Formula, Space group, Theory, Result
Fe-Rh-Cu compound Fe2RhCu, "I4/mmm, #139", r2SCAN, interband ε2 (0.5 eV) 36; interband ε2 (0.75 eV) 26; interband ε2 (1 eV) 23; interband ε2 (1.25 eV) 28; interband ε2 (1.5 eV) 32; interband ε2 (2 eV) 22
CaRh2Zn2B, P4/mmm, r2SCAN, interband ε2 (3 eV) 12; interband ε2 (5 eV) 4.4